Computed values

CH3C(CH2)CH3* + O* → CH3C(CH2)CH2* + OH* step on the (110) surface of W; RPBE//rev-vdW-DF2 (remark: not checked against measurements); reaction energy (each species adsorbed separately) 0.51 eV
splitting of CH2CH* into co-products CH2* and CH* on the (321) face of molybdenum; r²SCAN+rVV10//rev-vdW-DF2 (remark: not checked against measurements); reaction energy (each species adsorbed separately) -0.15 eV
glassy Si4O5N2, reaction Si-N + HF → Si-F + H-N of one molecule with one Si-N bond, one representative bond, length 1.73 Å, reacting Si center with 2 O and 2 N neighbors, departing N with 3 Si at 107° and 129° relative to the bond; r²SCAN+rVV10 (remark: this method missed its lab check on reaction energies; a learned potential made the glass; the attacked bond doesn't fully break); reaction energy (from the free gas and the empty glass, negative if favourable) 0.28 eV
Si(100)-(2×1), with one H on each dimer atom, reaction [C4H9O3P]H* + Ru(EtCp)2 → [C4H9O3P]Ru(EtCp)* + EtCpH (Ru(EtCp)2 = bis(ethylcyclopentadienyl)ruthenium) at a full inhibitor layer of butylphosphonic acid (bound by BuPO3H2 + H* → PC4H10O3* + H2; 5.1 per nm²), less one molecule per cell,, 1.18 nm² cell; optB88-vdW//r²SCAN+rVV10 (remark: not checked against measurements); reaction energy (from the separated reactants to the adsorbed products) 1.36 eV; reaction energy (from the separated reactants to the separated products) 2.59 eV
Cu(110) (clean surface), reaction HfCl4 → HfCl3* + Cl*, 1.08 nm² surface unit cell; RPBE//r²SCAN+rVV10 (remark: not checked against measurements); reaction energy (from the separated reactants to the adsorbed products, with the surface annealed) 0.15 eV
AlH(CH3)(ads) → Al(CH3)(ads) + H(ads) on Al-terminated Al3Ti(110); RPBE//rev-vdW-DF2 (remark: this method puts whole depositions too far uphill); reaction energy (each species adsorbed separately) 0.10 eV
the reaction IrH(PF3)* → IrH* + PF3* on Si-terminated IrSi(011) (axes b < a < c); rev-vdW-DF2 (remark: this method puts whole depositions too far uphill); reaction energy (each species adsorbed separately) 1.03 eV
CHCHCHCHC* → CHCHCHC* + CH* on the Si-terminated TiSi(210) surface (b < c < a); rev-vdW-DF2 (remark: not checked against measurements); reaction energy (each species adsorbed separately) 0.00 eV
Ru(0001) (clean surface), reaction [C4H7O]* + Ru(tmm)(CO)3 → [C4H7O]Ru(tmm)(CO)2* + CO (Ru(tmm)(CO)3 = tricarbonyl(trimethylenemethane)ruthenium) at a full inhibitor layer of butanal (bound by butanal → C4H7O* + ½ H2; 3.8 per nm²), 1.57 nm² surface unit cell; optB88-vdW//r²SCAN+rVV10 (remark: not checked against measurements); reaction energy (from the separated reactants to the adsorbed products) -0.19 eV; reaction energy (from the separated reactants to the separated products) 1.15 eV
OH-terminated amorphous HfO2 (6.7 OH nm⁻²), reaction O-H* + Hf(MeCp)2Me(OMe) → O-Hf(MeCp)2(OMe)* + CH4 (Hf(MeCp)2Me(OMe) = methoxo(methyl)bis(methylcyclopentadienyl)hafnium) at a full inhibitor layer of acetylacetone (enol) (bound by Hacac + OH* → C5H7O2* + H2O; 3.3 per nm²), 1.19 nm² surface unit cell; rev-vdW-DF2//r²SCAN+rVV10 (remark: not checked against measurements; a surface atom is drawn up, over an unknown barrier; one patch of a glass that a learned potential made; the separated products may be too high); reaction energy (from the separated reactants to the separated products) 0.17 eV
the reaction CH2NH* → CHNH* + H* on Al-terminated γ-TiAl(110); rev-vdW-DF2 (remark: not checked against measurements); reaction energy (each species adsorbed separately) -0.42 eV
GaN(0001), with three F for every four top Ga atoms, etch step *GaF2 + HCl(g) → *GaF2-Cl + H (on 1 N) (HCl splitting its H-Cl bond), surface unit cell of 1.05 nm²; rev-vdW-DF2//r²SCAN+rVV10 (remark: not checked against measurements; other bonds change too; the polar slab has an unscreened field); reaction energy (from the separated reactants to the product) -0.83 eV
conversion of Ta(NH2)I2* + H* to Ta(NH2)I* + HI* on the N termination of ε-TaN(10-11); RPBE//rev-vdW-DF2 (remark: this method puts whole depositions too far uphill); reaction energy (each species adsorbed separately) 1.87 eV
Mo(NH)Br2* → MoNBr2* + H* on the Mo/N-terminated β-Mo2N(001) surface; rev-vdW-DF2 (remark: this method puts whole depositions too far uphill); reaction energy (each species adsorbed separately) -0.17 eV
hydroxylated monoclinic ZrO2 (-111) surface with a bridging OH density of 4.5 nm⁻², reaction [C2H5O]* + HfCl4 → Cl* + [C2H5O]HfCl3* at a full inhibitor layer of ethanol (bound by EtOH + OH* → C2H5O* + H2O; 4.5 per nm²), 1.33 nm² surface unit cell; optB88-vdW//r²SCAN+rVV10 (remark: not checked against measurements; other bonds change too; the separated products may be too high); reaction energy (from the separated reactants to the separated products) -0.19 eV
elementary step CH3C(C)(CH3)NH2* + * → CH3C(C)(CH2)NH2* + H* on Co(0001); rev-vdW-DF2 (remark: not checked against measurements); reaction energy (each species adsorbed separately) 0.30 eV
surface reaction CCCHCC_ads → CCCCC_ads + H_ads on CoAl(110), Al/Co termination; optB88-vdW//rev-vdW-DF2 (remark: not checked against measurements); reaction energy (each species adsorbed separately) 0.66 eV
the reaction Ni(CH2CHCH2)(Cp)* → Ni(CH2CCH2)(Cp)* + H* on Ni-terminated δ-Ni2Si(100) (axes b < a < c); r²SCAN+rVV10//rev-vdW-DF2 (remark: this method puts whole depositions too far uphill); reaction energy (each species adsorbed separately) 0.47 eV
reaction NbH2(Cp)* → NbH2* + (Cp)* on Si-terminated NbSi2(10-12); rev-vdW-DF2 (remark: this method puts whole depositions too far uphill; the surface itself rearranges); reaction energy (each species adsorbed separately) 1.88 eV
the reaction cyclo[CH(SiCl2)CHCHCHCH]* → cyclo[CH(SiCl)CHCHCHCH]* + Cl* on Co/Si-terminated CoSi2(110); optB88-vdW//rev-vdW-DF2 (remark: not checked against measurements); reaction energy (each species adsorbed separately) 0.22 eV
SiHCl(ads) → SiCl(ads) + H(ads) on Si-terminated Mo5Si3(110); rev-vdW-DF2 (remark: not checked against measurements); reaction energy (each species adsorbed separately) -0.23 eV
the reaction AlH(CH3)2* → Al(CH3)2* + H* on Al-terminated θ-CuAl2(001) precovered with 6.8 CH3 per nm², 1.46 nm² cell; rev-vdW-DF2 (remark: this method puts whole depositions too far uphill; the surface itself rearranges; the layer rearranges into a higher form than its reference, and a lower one may exist); reaction energy (each species adsorbed separately) 0.30 eV
OH-terminated amorphous SiO2 (4.1 OH nm⁻²), reaction [C5H9O2]* + MoCl5 → Cl* + [C5H9O2]MoCl4 at a full inhibitor layer of pivalic acid (bound by tBuCOOH + OH* → C5H9O2* + H2O; 2.8 per nm²), 1.45 nm² surface unit cell; optB88-vdW//r²SCAN+rVV10 (remark: not checked against measurements; one patch of a glass that a learned potential made; the slab has a lower form); reaction energy (from the separated reactants to the adsorbed products) -1.04 eV; reaction energy (from the separated reactants to the separated products) -0.01 eV
a-TiO2 with 4.1 OH groups per nm² after chemisorption of Ru(DMBD)(CO)3 as Ru(DMBD)(CO)2* with loss of CO, reaction Ru(dmbd)(CO)2* + H2 → RuH(CO)2(dmbd·H)* (and then RuC8H12O2 leaves to the gas), 1.46 nm² surface unit cell; r²SCAN+rVV10 (remark: not checked against measurements; one patch of a glass that a learned potential made); reaction energy (from the separated reactants to the adsorbed products) -0.48 eV; reaction energy (from the separated reactants to the separated products) 0.40 eV; desorption energy of the gaseous product 0.88 eV
breakup of an adsorbed I2 molecule into 2 surface-bound iodine atoms on the Si-terminated (112) face of WSi2 in its tetragonal structure; optB88-vdW//rev-vdW-DF2 (remark: not checked against measurements); reaction energy (each species adsorbed separately) -2.04 eV
amorphous WO3 with 4.1 OH/nm² (model of the native oxide on W), reaction C2H5O* → C2H4 + O* + H* at a full inhibitor layer of ethanol (bound by EtOH + OH* → C2H5O* + H2O; 3.4 per nm²), 1.46 nm² surface unit cell; ωB97M-V//r²SCAN+rVV10 (remark: r2SCAN+rVV10 missed its lab check on layers' densities and losses; may be too low, as electrons probably enter the slab's coarsely sampled conduction band; one patch of a glass that a learned potential made); reaction energy (to the adsorbed products) 0.82 eV; reaction energy (to the separated products) 1.16 eV; desorption energy of the gaseous product 0.34 eV
reaction Rh(C2H4)2(acac)* → Rh(C2H4)(acac)* + C2H4* on Rh(111), acac: acetylacetonate; rev-vdW-DF2 (remark: this method puts whole depositions too far uphill); reaction energy (each species adsorbed separately) -0.13 eV
reaction Ti(N(CH3)2)3Cp(NH)* + H* → Ti(N(CH3)2)2Cp(NH)* + HN(CH3)2* on N/Ti-terminated TiN(100); RPBE//rev-vdW-DF2 (remark: this method puts whole depositions too far uphill); reaction energy (each species adsorbed separately) -1.86 eV
organosilicate glass (SiCOH) with two methyl groups to three Si (modelled as Si27C18O45H54), reaction Si-CH3 + H2O → Si-OH + CH4 of one molecule with one Si-CH3 bond, at one 1.83 Å bond picked as typical, with the attacked Si bonded to 3 O and 1 C, and the leaving C to 3 H and 1 Si at angles of 108°, 111° and 113° to the bond; r²SCAN on r²SCAN+rVV10 geometries (remark: the same calculation in r2SCAN+rVV10 missed its lab check on reaction energies; the glass is a bond-switching model); reaction energy (from the free gas and the empty glass, with the by-product removed to the gas, negative if favourable) -1.37 eV
the reaction Ni(cyclo[C(CHCH3)CHCHCHCH])* → Ni* + cyclo[C(CHCH3)CHCHCHCH]* on Ni(111); rev-vdW-DF2 (remark: this method puts whole depositions too far uphill); reaction energy (each species adsorbed separately) 0.03 eV
the reaction Sc(CH3CH(CH2)CH3)Cl2* + H* → ScCl2* + CH3CH(CH3)CH3* on Al/Sc-terminated Al3Sc(111); RPBE//rev-vdW-DF2 (remark: this method puts whole depositions too far uphill); reaction energy (each species adsorbed separately) -0.38 eV
the reaction HCHO* → CH2* + O* on Ni/Si-terminated NiSi(111); rev-vdW-DF2 (remark: not checked against measurements); reaction energy (each species adsorbed separately) -1.08 eV